First-principles data

r2SCAN on r2SCAN+rVV10 geometries predicts that a surface Hf atom (bonded to 6 O, and to O of the adsorbate; 1.3 Å below the adsorbate-free surface's top heavy atom) beside intact adsorbed MeOH on clean m-HfO2(-111) (surface concentration Γ = 0.76 nm⁻²) has a Q_Bader of Hf (ground state) of 2.65 e and a q_Bader(Hf) with the core hole (hole charge included) of 2.79 e.